Simulation summary

* tetragonal MnCrFe8B4Si2 [I4/m]: PBEsol density of states N(E) averaged over approximately EF ± 0.4 eV 0.942 states/eV per atom, spin polarization P close to the Fermi level -16.36 %, maximum spin magnetic moment on a single atom 1.813 μ_B, alloy formation enthalpy from the I4/mcm parent compounds MnFe4B2Si and CrFe4B2Si 1.872 meV per atom
* hexagonal niobium tungsten molybdenum sulfide (NbWMo2S8) [P-6m2]: LDA (VWN) density of states N(E) averaged over approximately EF ± 0.4 eV 0.188 states/eV per atom
* VCrP2Se8 [P1]: r²SCAN+rVV10 density of states N(E) averaged over approximately EF ± 0.4 eV 0.153 states/eV per atom, spin polarization P close to the Fermi level 92.27 %, maximum spin magnetic moment on a single atom 2.883 μ_B
* monoclinic Ca-Ga compound Ca3Ga8 [C2/m], point defect Sn_Ga (site 2 of 4), site fraction 1/24: PBEsol density of states N(E) averaged over approximately EF ± 0.4 eV 0.320 states/eV per atom